Relaxed structures from a DFT study of S on As's site at the Ga core of the Frank partial of vacancy type in GaAs (F-43m)

They can include metastable forms and reference structures, such as a clean host or a free molecule. Learned potentials proposed many of the starting structures, and made any amorphous part.

The defect in the dipole's cell (As307Ga308S, charge -1), relaxed in r2SCAN:
616
Lattice="21.3215 -21.2769 -1.8854 20.0624 21.2769 1.9412 0 0 16.0337" pbc="T T T"
Ga 26.305 -11.033 0.031
As 26.294 -8.555 0.035
Ga 28.54 -7.583 0.013
As 33.087 -7.455 0.036
Ga 7.867 -6.639 0.045
S 28.52 -5.172 0.027
Ga 23.994 -4.527 0.043
As 7.914 -4.171 0.035
Ga 30.593 -3.782 0.036
Ga 10.278 -3.615 -0.034
Ga 3.358 -2.96 0.031
As 24.036 -2.101 0.04
Ga 29.474 -1.667 0.048
Ga 26.303 -1.25 0.022
As 3.499 -0.475 0.043
As 19.111 -18.338 0.091
Ga 21.498 -17.577 0.094
As 21.589 -15.112 0.073
Ga 23.949 -14.335 0.062
Ga 16.948 -14.1 0.078
As 23.981 -11.865 0.051
As 17.004 -11.636 0.071
Ga 19.35 -10.949 0.065
Ga 12.43 -10.405 0.077
As 19.379 -8.499 0.063
As 12.447 -7.952 0.088
Ga 21.701 -7.756 0.054
Ga 14.813 -7.39 0.059
Ga 35.286 -6.256 0.055
As 21.705 -5.313 0.054
As 14.846 -4.96 0.06
Ga 17.19 -4.325 0.067
As 35.295 -3.731 0.052
Ga 37.652 -2.844 0.058
As 17.229 -1.907 0.089
Ga 19.539 -1.17 0.069
Ga 12.689 -0.594 0.089
As 37.722 -0.349 0.05
Ga 14.948 2.12 0.213
As 12.593 1.74 0.859
Ga 9.478 7.572 1.799
As 7.368 6.18 1.939
As 14.091 7.658 1.925
As 9.543 10.035 1.879
Ga 11.697 11.336 1.917
Ga 27.468 -14.295 2.035
As 27.482 -11.784 2.041
Ga 29.684 -10.603 2.004
As 29.761 -8.121 2.028
Ga 25.152 -7.766 2.05
Ga 31.911 -6.783 2.043
As 25.169 -5.312 2.023
Ga 27.413 -4.362 2.05
As 31.9 -4.289 2.033
As 4.504 -3.842 2.034
Ga 6.891 -3.173 2.044
Ga 34.068 -2.922 2.042
As 27.72 -1.946 2.004
As 7.162 -0.668 2.033
As 34.082 -0.296 2.043
Ga 4.814 0.311 2.025
Ga 31.892 0.997 2.035
As 22.986 1.183 2.047
Ga 25.302 1.941 2.034
As 4.972 2.813 2.008
As 32.162 3.477 2.022
Ga 7.383 3.601 2.013
Ga 34.546 4.034 2.024
As 25.304 4.349 2.026
As 18.536 4.524 2.046
Ga 27.65 4.916 2.022
Ga 20.823 5.303 2.029
As 34.654 6.52 2.014
As 27.726 7.351 2.007
As 20.846 7.742 1.996
Ga 30.104 7.86 2.009
Ga 23.161 8.475 2
Ga 16.334 8.584 1.967
As 30.126 10.315 2
As 23.19 10.919 1.985
As 16.311 11.027 1.951
Ga 25.53 11.6 1.99
Ga 18.615 11.865 1.967
As 25.565 14.047 1.979
As 18.642 14.322 1.957
Ga 20.982 15.102 1.968
As 21.05 17.562 1.96
As 22.682 -18.407 2.101
Ga 17.943 -17.488 2.094
As 25.124 -15.149 2.068
As 18.067 -15.009 2.082
Ga 20.429 -14.276 2.079
As 20.485 -11.812 2.069
As 13.549 -11.336 2.071
Ga 22.822 -11.046 2.058
Ga 15.901 -10.716 2.075
As 22.844 -8.585 2.055
As 15.923 -8.266 2.075
As 8.96 -7.573 2.054
Ga 18.269 -7.621 2.068
Ga 11.308 -6.966 2.062
As 18.294 -5.185 2.072
As 11.325 -4.486 2.066
Ga 20.606 -4.453 2.063
Ga 13.732 -4.113 2.066
As 20.66 -2.017 2.066
As 13.695 -1.719 2.071
Ga 22.954 -1.24 2.055
Ga 16.069 -1.071 2.082
Ga 38.961 0.458 2.052
As 16.25 1.32 2.091
Ga 18.517 2.095 2.063
Ga 13.984 5.261 2.129
As 11.562 4.756 2.52
As 12.74 1.498 3.378
As 10.851 6.89 3.677
Ga 12.899 8.281 3.912
As 12.898 10.716 3.929
As 15.156 14.253 3.947
As 19.973 20.876 3.948
Ga 26.283 -11.043 4.048
As 12.449 -7.939 4.044
Ga 28.516 -7.579 4.039
As 33.083 -7.462 4.049
As 28.535 -5.182 4.029
Ga 24.028 -4.533 4.049
Ga 30.587 -3.851 4.041
As 35.284 -3.73 4.049
Ga 3.355 -2.963 4.03
Ga 29.538 -1.688 4.037
As 3.499 -0.479 4.001
Ga 1.165 0.395 3.996
As 30.561 0.499 4.045
Ga 35.373 0.522 4.04
As 26.408 1.127 4.042
Ga 15.032 2.118 4.027
As 8.557 2.611 4.043
As 35.623 3.053 4.033
Ga 3.753 3.647 3.993
As 28.739 4.105 4.046
As 21.914 4.453 4.04
Ga 31.127 4.477 4.04
Ga 24.223 5.185 4.045
Ga 17.427 5.346 4.049
As 31.211 6.935 4.019
Ga 33.575 7.482 4.021
As 24.274 7.615 4.004
As 17.437 7.781 3.992
Ga 26.613 8.269 3.99
Ga 19.733 8.585 4.002
As 26.644 10.703 3.988
As 19.75 11.033 3.979
Ga 29.017 11.246 4
Ga 15.137 11.773 3.955
Ga 22.076 11.792 3.987
As 22.122 14.248 3.976
Ga 24.475 14.963 3.985
Ga 17.473 15.131 3.959
As 17.51 17.6 3.95
Ga 19.877 18.399 3.958
As 19.111 -18.341 4.102
Ga 21.499 -17.584 4.106
As 21.586 -15.119 4.086
Ga 23.944 -14.346 4.076
Ga 16.948 -14.104 4.083
As 23.967 -11.878 4.065
As 17.005 -11.639 4.076
Ga 19.352 -10.948 4.073
Ga 12.437 -10.392 4.06
As 26.287 -8.579 4.051
As 19.383 -8.498 4.07
Ga 21.706 -7.755 4.063
Ga 14.813 -7.369 4.085
Ga 7.864 -6.645 4.061
Ga 35.282 -6.256 4.059
As 21.727 -5.311 4.056
As 14.838 -4.934 4.094
Ga 17.187 -4.322 4.078
As 7.904 -4.178 4.065
Ga 37.644 -2.846 4.062
As 24.067 -2.104 4.052
As 17.23 -1.904 4.068
Ga 26.345 -1.261 4.057
Ga 19.539 -1.164 4.061
Ga 12.695 -0.786 4.131
As 37.72 -0.349 4.054
Ga 8.241 0.107 4.148
As 19.558 1.266 4.093
Ga 21.858 2.02 4.053
As 15.165 4.511 4.092
Ga 10.271 -3.648 4.172
Ga 11.035 3.104 4.242
As 10.344 -1.232 4.812
Ga 28.625 1.811 4.8
Ga 9.558 7.347 5.792
As 9.596 9.906 5.832
As 7.352 6.148 5.904
As 13.995 7.533 5.947
Ga 11.69 11.32 5.928
As 27.494 -11.804 6.04
Ga 29.72 -10.66 5.964
As 29.782 -8.18 6.011
Ga 31.9 -6.773 6.044
Ga 27.425 -4.365 6.043
As 31.91 -4.264 6.048
As 4.47 -3.856 6.042
As 27.753 -1.942 6.043
Ga 4.667 0.333 6.028
Ga 31.956 0.883 6.044
Ga 25.233 1.899 6.037
As 4.953 2.817 5.997
As 32.162 3.417 6.032
Ga 7.377 3.598 6.016
Ga 34.533 4.027 6.036
As 25.346 4.33 6.029
Ga 27.675 5.052 6.027
Ga 20.807 5.291 6.046
As 34.653 6.514 6.027
As 27.712 7.45 6.014
As 20.858 7.733 6.002
Ga 30.107 7.883 6.016
Ga 16.248 8.519 5.987
Ga 23.171 8.474 6.007
As 30.133 10.335 6.009
As 23.191 10.916 5.993
As 16.286 10.984 5.967
Ga 25.535 11.58 5.999
Ga 18.593 11.844 5.98
As 25.566 14.032 5.992
As 18.631 14.308 5.967
Ga 20.973 15.094 5.975
As 21.045 17.557 5.964
As 22.693 -18.407 6.114
Ga 17.941 -17.487 6.103
As 25.14 -15.152 6.078
As 18.064 -15.007 6.091
Ga 20.425 -14.275 6.087
Ga 27.5 -14.316 6.051
As 20.482 -11.811 6.078
As 13.539 -11.315 6.078
Ga 22.818 -11.043 6.069
Ga 15.9 -10.728 6.08
As 22.846 -8.583 6.066
As 15.926 -8.284 6.077
Ga 25.154 -7.755 6.057
As 8.975 -7.58 6.065
Ga 18.269 -7.625 6.076
Ga 11.358 -7.093 6.077
As 25.166 -5.303 6.054
As 18.298 -5.191 6.076
As 11.41 -4.667 6.083
Ga 20.613 -4.46 6.064
Ga 13.744 -4.009 6.101
Ga 6.837 -3.172 6.06
Ga 34.083 -2.939 6.057
As 20.644 -2.026 6.069
As 13.844 -1.566 6.139
Ga 22.948 -1.257 6.06
Ga 16.19 -1.029 6.089
As 6.918 -0.649 6.079
As 34.144 -0.326 6.051
Ga 38.968 0.454 6.061
As 22.946 1.169 6.052
As 16.051 1.373 6.132
Ga 18.383 2.111 6.082
As 18.507 4.536 6.074
Ga 13.89 5.084 6.078
As 12.108 3.44 6.378
As 10.368 -1.187 7.341
Ga 28.627 1.816 7.276
As 10.704 6.883 7.849
Ga 12.822 8.218 7.94
As 12.878 10.677 7.938
Ga 26.295 -11.04 8.049
Ga 28.544 -7.602 8.029
As 28.532 -5.195 8.043
Ga 10.277 -3.615 7.983
Ga 3.356 -2.96 8.047
Ga 26.355 -1.237 8.042
Ga 8.309 0.211 7.968
Ga 1.166 0.396 8.036
As 30.56 0.503 8.04
As 26.407 1.145 8.036
As 8.589 2.819 8.036
As 35.623 3.052 8.04
Ga 3.773 3.646 8.005
As 28.74 4.114 8.014
As 21.924 4.448 8.044
Ga 31.128 4.482 8.02
Ga 24.231 5.179 8.019
As 31.212 6.94 8.019
Ga 33.572 7.497 8.025
As 24.273 7.611 8.016
As 17.446 7.781 7.987
Ga 26.611 8.265 8.036
Ga 19.74 8.582 7.996
As 26.641 10.699 8.014
As 19.751 11.03 7.985
Ga 29.012 11.244 8.013
Ga 15.11 11.768 7.96
Ga 22.075 11.788 7.993
As 22.114 14.242 7.983
As 15.147 14.254 7.955
Ga 24.462 14.953 7.989
Ga 17.467 15.134 7.966
As 17.509 17.605 7.956
Ga 19.881 18.403 7.967
As 19.998 20.88 7.957
As 19.109 -18.34 8.108
Ga 21.496 -17.58 8.11
As 21.586 -15.116 8.09
Ga 23.945 -14.341 8.079
Ga 16.95 -14.099 8.095
As 23.975 -11.875 8.068
As 17.005 -11.634 8.088
Ga 19.351 -10.947 8.082
Ga 12.431 -10.404 8.094
As 26.299 -8.579 8.052
As 19.383 -8.497 8.08
As 12.448 -7.951 8.105
Ga 21.705 -7.753 8.071
Ga 14.815 -7.389 8.076
As 33.077 -7.448 8.053
Ga 7.867 -6.639 8.062
Ga 35.278 -6.252 8.072
As 21.717 -5.309 8.071
As 14.851 -4.959 8.077
Ga 24.016 -4.534 8.06
Ga 17.197 -4.326 8.084
As 7.913 -4.171 8.051
Ga 30.58 -3.861 8.053
As 35.292 -3.727 8.069
Ga 37.647 -2.846 8.074
As 24.082 -2.103 8.058
As 17.233 -1.907 8.106
Ga 29.549 -1.69 8.062
Ga 19.544 -1.172 8.086
Ga 12.687 -0.593 8.107
As 3.499 -0.475 8.059
As 37.721 -0.35 8.067
Ga 35.374 0.522 8.063
As 19.567 1.258 8.054
Ga 21.865 2.015 8.058
Ga 10.699 4.376 8.134
As 15.106 4.525 8.12
Ga 17.381 5.35 8.082
Ga 14.946 2.121 8.23
As 12.591 1.741 8.877
Ga 9.478 7.57 9.817
As 14.087 7.659 9.943
As 9.54 10.031 9.896
Ga 11.688 11.341 9.934
Ga 29.691 -10.619 10.035
As 29.771 -8.157 10.048
As 7.162 -0.668 10.05
Ga 4.814 0.31 10.042
Ga 31.893 1.004 10.049
As 4.972 2.812 10.024
As 32.164 3.483 10.039
Ga 7.383 3.602 10.028
Ga 34.547 4.037 10.042
As 25.306 4.346 10.045
Ga 27.651 4.916 10.04
Ga 20.823 5.302 10.045
As 7.367 6.179 9.955
As 34.655 6.522 10.031
As 27.727 7.351 10.024
As 20.846 7.741 10.013
Ga 30.104 7.861 10.027
Ga 23.161 8.474 10.016
Ga 16.331 8.585 9.984
As 30.127 10.316 10.017
As 23.19 10.918 10.001
As 16.308 11.029 9.968
Ga 25.53 11.599 10.008
Ga 18.612 11.866 9.984
As 25.565 14.047 9.996
As 18.64 14.323 9.974
Ga 20.98 15.102 9.985
As 21.047 17.562 9.976
As 22.682 -18.408 10.118
Ga 17.942 -17.488 10.112
As 25.124 -15.152 10.085
As 18.066 -15.009 10.099
Ga 20.428 -14.277 10.096
Ga 27.467 -14.296 10.053
As 20.484 -11.812 10.086
As 27.483 -11.79 10.057
As 13.549 -11.336 10.088
Ga 22.821 -11.045 10.074
Ga 15.901 -10.715 10.091
As 22.847 -8.585 10.072
As 15.924 -8.266 10.091
Ga 25.156 -7.76 10.055
As 8.96 -7.573 10.071
Ga 18.271 -7.621 10.085
Ga 11.309 -6.966 10.079
Ga 31.899 -6.776 10.062
As 25.165 -5.307 10.063
As 18.302 -5.185 10.09
As 11.325 -4.486 10.082
Ga 20.618 -4.454 10.081
Ga 27.424 -4.372 10.051
As 31.913 -4.271 10.054
Ga 13.733 -4.113 10.081
As 4.503 -3.842 10.05
Ga 6.891 -3.173 10.061
Ga 34.066 -2.921 10.065
As 20.673 -2.018 10.079
As 27.731 -1.945 10.055
As 13.695 -1.719 10.087
Ga 22.972 -1.246 10.063
Ga 16.068 -1.071 10.096
As 34.082 -0.294 10.059
Ga 38.96 0.456 10.068
As 22.991 1.179 10.064
As 16.25 1.32 10.107
Ga 25.307 1.937 10.057
Ga 18.517 2.095 10.078
As 18.536 4.524 10.062
Ga 13.982 5.262 10.147
As 11.559 4.758 10.536
As 12.74 1.498 11.396
As 10.849 6.892 11.698
Ga 12.895 8.284 11.929
As 12.894 10.718 11.945
Ga 28.517 -7.58 12.036
Ga 3.356 -2.963 12.046
Ga 29.537 -1.689 12.03
As 3.499 -0.479 12.018
Ga 1.165 0.395 12.013
Ga 15.032 2.118 12.042
Ga 3.753 3.646 12.01
As 31.211 6.935 12.037
Ga 33.575 7.482 12.038
As 24.274 7.615 12.021
As 17.436 7.781 12.007
Ga 26.613 8.268 12.008
Ga 19.732 8.585 12.018
As 26.644 10.702 12.006
As 19.749 11.033 11.995
Ga 29.018 11.246 12.017
Ga 15.133 11.775 11.972
Ga 22.076 11.792 12.003
As 22.122 14.248 11.992
As 15.152 14.255 11.963
Ga 24.474 14.963 12.002
Ga 17.47 15.131 11.976
As 17.506 17.601 11.968
Ga 19.875 18.399 11.976
As 19.973 20.875 11.965
As 19.112 -18.341 12.119
Ga 21.499 -17.584 12.123
As 21.586 -15.119 12.103
Ga 23.944 -14.346 12.092
Ga 16.947 -14.105 12.1
As 23.967 -11.878 12.08
As 17.004 -11.64 12.093
Ga 26.283 -11.043 12.06
Ga 19.351 -10.949 12.09
Ga 12.437 -10.392 12.077
As 26.287 -8.579 12.062
As 19.383 -8.499 12.087
As 12.449 -7.939 12.061
Ga 21.706 -7.756 12.076
As 33.083 -7.462 12.064
Ga 14.812 -7.37 12.101
Ga 7.864 -6.645 12.077
Ga 35.282 -6.256 12.078
As 21.727 -5.312 12.086
As 28.535 -5.183 12.066
As 14.838 -4.934 12.109
Ga 24.028 -4.533 12.07
Ga 17.187 -4.323 12.092
As 7.904 -4.177 12.081
Ga 30.586 -3.852 12.055
As 35.284 -3.73 12.071
Ga 37.644 -2.846 12.084
As 24.066 -2.105 12.076
As 17.23 -1.904 12.08
Ga 26.345 -1.265 12.062
Ga 19.539 -1.164 12.069
Ga 12.695 -0.786 12.147
As 37.72 -0.35 12.071
As 30.561 0.498 12.058
Ga 35.373 0.522 12.053
As 26.406 1.124 12.073
As 19.558 1.266 12.108
Ga 21.858 2.02 12.067
As 8.557 2.611 12.06
As 35.623 3.053 12.05
As 28.74 4.103 12.064
As 15.164 4.511 12.108
As 21.914 4.453 12.056
Ga 31.127 4.476 12.058
Ga 24.223 5.185 12.062
Ga 17.426 5.346 12.065
Ga 10.271 -3.648 12.188
Ga 8.241 0.108 12.165
Ga 11.034 3.106 12.258
As 10.344 -1.232 12.828
Ga 28.626 1.808 12.819
Ga 9.558 7.348 13.818
As 7.352 6.148 13.923
As 9.596 9.906 13.869
Ga 11.69 11.321 13.947
Ga 29.712 -10.645 13.994
As 29.772 -8.143 14.033
Ga 27.416 -4.361 14.047
Ga 4.668 0.333 14.045
As 4.954 2.817 14.014
As 32.16 3.412 14.05
Ga 7.378 3.598 14.034
As 25.344 4.332 14.048
Ga 27.674 5.048 14.045
As 34.652 6.512 14.044
As 27.712 7.447 14.032
As 13.995 7.532 13.962
As 20.857 7.733 14.018
Ga 30.107 7.882 14.034
Ga 16.248 8.519 14.003
Ga 23.17 8.475 14.023
As 30.133 10.334 14.026
As 23.191 10.917 14.009
As 16.286 10.983 13.982
Ga 25.535 11.58 14.015
Ga 18.593 11.844 13.996
As 25.566 14.033 14.008
As 18.631 14.307 13.983
Ga 20.973 15.094 13.992
As 21.045 17.557 13.981
As 22.694 -18.406 14.131
Ga 17.941 -17.487 14.119
As 25.141 -15.149 14.095
As 18.064 -15.007 14.108
Ga 20.425 -14.275 14.104
Ga 27.501 -14.315 14.068
As 20.483 -11.81 14.095
As 27.494 -11.799 14.056
As 13.538 -11.317 14.095
Ga 22.819 -11.043 14.084
Ga 15.898 -10.73 14.096
As 22.843 -8.583 14.082
As 15.924 -8.286 14.093
Ga 25.15 -7.762 14.062
As 8.974 -7.58 14.081
Ga 18.267 -7.627 14.092
Ga 11.358 -7.093 14.093
Ga 31.91 -6.78 14.063
As 25.17 -5.309 14.093
As 18.289 -5.193 14.093
As 11.41 -4.667 14.099
Ga 20.601 -4.459 14.081
As 31.896 -4.28 14.069
Ga 13.743 -4.009 14.116
As 4.471 -3.856 14.059
Ga 6.837 -3.172 14.077
Ga 34.084 -2.939 14.081
As 20.631 -2.026 14.083
As 27.744 -1.946 14.094
Ga 22.929 -1.252 14.068
Ga 16.191 -1.03 14.102
As 6.919 -0.648 14.097
As 34.144 -0.328 14.068
Ga 38.968 0.455 14.077
Ga 31.954 0.876 14.057
As 22.941 1.172 14.069
As 16.051 1.372 14.148
Ga 25.228 1.903 14.06
Ga 18.382 2.111 14.097
Ga 34.531 4.025 14.053
As 18.506 4.536 14.089
Ga 13.889 5.083 14.095
Ga 20.807 5.291 14.062
As 13.845 -1.566 14.155
As 12.107 3.438 14.397
Ga 28.625 1.804 15.296
As 10.37 -1.187 15.358
As 10.707 6.879 15.87
Ga 8.311 0.21 15.986
Ga 3.774 3.647 16.022
As 28.737 4.105 16.032
Ga 31.125 4.476 16.037
Ga 24.229 5.183 16.036
As 31.21 6.936 16.036
Ga 33.57 7.494 16.042
As 24.271 7.614 16.033
As 17.447 7.78 16.003
Ga 12.826 8.215 15.956
Ga 19.741 8.582 16.012
As 12.883 10.674 15.954
As 26.641 10.699 16.031
As 19.751 11.03 16.001
Ga 29.012 11.244 16.03
Ga 15.114 11.766 15.977
Ga 22.076 11.788 16.009
As 22.114 14.242 15.999
As 15.151 14.252 15.971
Ga 24.463 14.953 16.005
Ga 17.47 15.133 15.983
As 17.512 17.604 15.974
Ga 19.884 18.403 15.984
As 19.998 20.88 15.975
Ga 1.166 0.397 16.053
As 30.563 0.487 16.057
Ga 35.374 0.521 16.081
As 26.4 1.135 16.053
As 19.563 1.259 16.071
Ga 21.86 2.018 16.075
As 8.59 2.819 16.054
As 35.623 3.051 16.057
As 15.107 4.524 16.136
As 21.922 4.45 16.06
Ga 17.383 5.349 16.099
Ga 26.611 8.266 16.052
Ga 10.701 4.375 16.154
